DFT results

bixbyite yttria, Hf-Hf pair (HfY–HfY), charge -1, spin 1/2, on the Y site with 6 O at a mean 2.28 Å and the Y site with 6 O at a mean 2.28 Å, about C1 symmetry, nucleus: Y with 6 O at 2.25 to 2.36 Å, 3.77 Å from the atom with the most spin / HSE06 (remark: hardly checked against measurements for such a metal; the orbital term is left out, and may be large; the isotropic part lacks core polarization) / ⁸⁹Y isotropic hyperfine coupling constant: -28.2 MHz / Y-89 axial HFCC b (A∥ = a_iso + 2b): -3.49 MHz